First-principles data

compound	space group	system	method	remark	result
CuSr2O2Br	R-3m	(10-17) surface	r²SCAN+rVV10	-	γ_surf 0.68 J/m^2
−2.4%-strained AlN/GaN heterojunction with a 14 ML barrier, a top contact of NbC and In incorporated in channel plane 4	-	-	LDA	planes in order from the GaN	carrier density per unit area 25.3 10¹²/cm²; average barrier height 2.25 eV; smallest buckling amplitude among the nitride planes 0.58 Å; depth of the two-dimensional electron gas 7.75 Å; sub-band separation 1.18 eV
Cu3PaTe4	P-43m	-	r²SCAN+rVV10	-	density 6.89 g/cm³; formation energy with respect to competing phases 216 meV per atom; cohesive energy per atom 3.91 eV atom⁻¹
HfSb2	Pnnm	(100) surface	r2SCAN	-	work function φ 4.27 eV
AlRu2Y2	Immm	(112) surface	r2SCAN	-	γ_surf 1.42 J/m^2
Hg3TeO6	Ia-3	-	r2SCAN	-	density 8.76 g/cm³; formation energy with respect to competing phases -34 meV per atom; cohesive energy per atom 2.78 eV atom⁻¹
LiAuI4O12	C2	-	r2SCAN	-	magnetization M 0.00 μ_B/atom
SiO2: α-quartz with 1 B and 2 N added, and 1 O and 1 Si removed, structure e52550	-	-	PBEsol	-	energy relative to the starting structure -1.61 eV